| Compound | Symmetry | Theory | Remark | Energy of mixing from As2S3 and Bi2S3 in the Pnma structure [meV/atom] |
|---|---|---|---|---|
| BiAs₃S₆ | Pmc2₁ | r²SCAN+D3(BJ) | doubtful: the cell and its end members may not have kept one structure | 25.90 |